DFT results

According to r2SCAN meta-GGA, a H interstitial defect (H_i) in Hf2Zr3TaC3N3 (P2/m) (remark: in a cell of 24 atoms) has an Eb of one added H atom of -1.59 eV and a volume change on inserting one H atom of 2.8 Å3.